formula; space group; system; functional; remark; result
CsReN2F2; C2/c; -1% uniaxial strain along [100]; PET-OMat-S+D3(BJ) (machine-learned potential); -; "strain energy Es 0.035 meV atom⁻¹; stress along the uniaxial loading direction (positive for tension) -0.202 GPa"
AuInSnO4; Pmc2_1, no. 26; -; r²SCAN; -; enthalpy of formation -1.3 eV per atom
Li2TaSbO6; R3, no. 146; -; PW91; -; CBM effective mass 0.69 mₑ
KLaZr2O6; Amm2, no. 38; -; PBE0; -; calculated bandgap energy 5.6 eV
Nb2CN; P4/mmm, no. 123; +3% shear strain between [001] and [110]; r2SCAN+rVV10; -; mean Fermi speed 7.951 10⁵ m/s
vacancy-ordered double perovskite Cs2SnBr6; Fm-3m, no. 225; -; LDA; -; lowest zone-center optical phonon frequency (negative if imaginary) 36.64 1/cm
LiCuO2; C2/m, no. 12; -; optB88-vdW; -; lowest zone-center optical phonon frequency (negative if imaginary) 172.5 1/cm
BaTi2HfO6; R32, no. 155; at 6 GPa; GGA-PBEsol; -; volume per atom 12 A^3/atom
Y3Sc2InN6; Cm, no. 8; -; SevenNet-l3i5 (machine-learned potential); -; bulk modulus B0 164 GPa
Mo3ReS8; Imm2; -; r2SCAN+rVV10; doubtful: it includes the strain energy of another functional's geometry; enthalpy of formation -0.9 eV per atom
ScLuTa2O8; P2, no. 3; -; MACE-MPA-0 (machine-learned potential); -; volume per atom 12 A^3/atom
SnSiO4; P6_3mc, no. 186; -; LDA+U; -; volume per atom 22 A^3/atom